First-principles data

compound	symmetry	theory	result
Y6SnP2Te3	C2/m	r2SCAN+rVV10	DOS(EF) (with SOC) 0.37 per eV per atom
ZrNbO4	No. 14	r²SCAN	principal EFG component Vzz at the Zr site 8.66 ×10²¹ V/m²; asymmetry parameter η of the Zr EFG tensor 0.01; magnitude of e²qQ/h at the Zr site 36.9 MHz; highest ν_NQR(Zr) 11.1 MHz; principal EFG component Vzz at the Nb site -4.86 ×10²¹ V/m²; asymmetry parameter η of the Nb EFG tensor 0.36